Simulation summary

orthorhombic Ga3Zn2N4 (space group Pbam); r2SCAN meta-GGA; net spin moment: 0.00 μB per atom
cubic Sn18Zn4Sr4Ge (space group I-43m); r2SCAN meta-GGA; net spin moment: 0.00 μB per atom
monoclinic LaNiO6As (space group P2_1/m); r2SCAN meta-GGA; net spin moment: 0.00 μB per atom
ScWB4 (space group Cmmm); r2SCAN meta-GGA; net spin moment: 0.00 μB per atom
monoclinic Ag2Zn2FeP3O12 (space group C2/c); r2SCAN+U; net spin moment: 0.00 μB per atom
ZrTe2Se (space group P21/m); r2SCAN+D4; net spin moment: 0.00 μB per atom
tetragonal Cu8Y3Ca5O16 (space group P4/mmm); r2SCAN meta-GGA; net spin moment: 0.00 μB per atom
orthorhombic AuTlS (space group Pmma); r2SCAN meta-GGA; net spin moment: 0.00 μB per atom
Sr2Se7O16 (space group P1); r2SCAN meta-GGA; net spin moment: 0.00 μB per atom
trigonal Al2LaSi2 (space group P-3m1); DFT (PBEsol); net spin moment: 0.00 μB per atom
orthorhombic NbBa2Na3P4 (space group Cmc2_1); HSE06 hybrid DFT; net spin moment: 0.00 μB per atom
trigonal LiBAs (space group P-3m1); r2SCAN meta-GGA; net spin moment: 0.00 μB per atom